* LaAuAs (space group P6_3/mmc): r2SCAN meta-GGA reflectivity at 450 nm 46 %, reflectivity at 550 nm 39 %, reflectivity at 633 nm 47 %, reflectivity at 650 nm 50 %
* Sr2LaMn2O7 (space group I4/mmm): r2SCAN+U reflectivity at 450 nm 12 %, reflectivity at 550 nm 13 %, reflectivity at 633 nm 14 %, reflectivity at 650 nm 14 %
* Ti2NbIr (space group P4_2/mmc): r2SCAN meta-GGA reflectivity at 450 nm 58 %, reflectivity at 550 nm 64 %, reflectivity at 633 nm 65 %, reflectivity at 650 nm 64 %
* Ru3Pt (space group P-6m2): r2SCAN meta-GGA reflectivity at 450 nm 73 %, reflectivity at 550 nm 71 %, reflectivity at 633 nm 71 %, reflectivity at 650 nm 72 %
* RhZn4 (space group I4/m): r2SCAN meta-GGA reflectivity at 450 nm 50 %, reflectivity at 550 nm 55 %, reflectivity at 633 nm 58 %, reflectivity at 650 nm 58 %
* Zr6CuGa2 (space group P-62m): r2SCAN meta-GGA reflectivity at 450 nm 50 %, reflectivity at 550 nm 58 %, reflectivity at 633 nm 58 %, reflectivity at 650 nm 57 %
* Ca3Pt2Au (space group P4/mmm): r2SCAN meta-GGA reflectivity at 450 nm 56 %, reflectivity at 550 nm 68 %, reflectivity at 633 nm 75 %, reflectivity at 650 nm 75 %
* NdIrIn2 (space group Cmcm): r2SCAN meta-GGA reflectivity at 450 nm 54 %, reflectivity at 550 nm 52 %, reflectivity at 633 nm 53 %, reflectivity at 650 nm 53 %
* HfRuAl (space group Cmcm): r2SCAN meta-GGA reflectivity at 450 nm 47 %, reflectivity at 550 nm 47 %, reflectivity at 633 nm 46 %, reflectivity at 650 nm 47 %
* BaMg2Ga3 (space group Cmcm): r2SCAN meta-GGA reflectivity at 450 nm 63 %, reflectivity at 550 nm 61 %, reflectivity at 633 nm 59 %, reflectivity at 650 nm 59 %
* BaGaF6 (space group R-3m): r2SCAN meta-GGA reflectivity at 450 nm 2 %, reflectivity at 550 nm 1 %, reflectivity at 633 nm 1 %, reflectivity at 650 nm 2 %
* Pt3Sn2Sb (space group Cmcm): r2SCAN meta-GGA reflectivity at 450 nm 59 %, reflectivity at 550 nm 59 %, reflectivity at 633 nm 58 %, reflectivity at 650 nm 59 %